Computed values

bilayer of PtSSe (S-Pt-Se from the bottom) on PtSSe (Se-Pt-S from the bottom) in AcB CaB stacking, stacking written from the bottom layer up, anion sites capitalized | HSE06 on r²SCAN+rVV10 geometries (remark: not checked against measurements) | electrostatic potential offset Δφ of the upper layer relative to the lower (averaged over atomic positions) -89.0 mV